DFT results

- TaNbN2 (P-6): PBEsol heat of formation -1.34 eV per atom
- In2Al2PBi3 (Pmm2, No. 25), (010) plane strained biaxially by +2.4%, remaining dimensions unchanged: PBEsol average nearest-neighbor distance 2.659 Å, shortest Bi–neighbor distance in the first coordination shell 2.786 Å, d_max from Bi to its first coordination shell 2.918 Å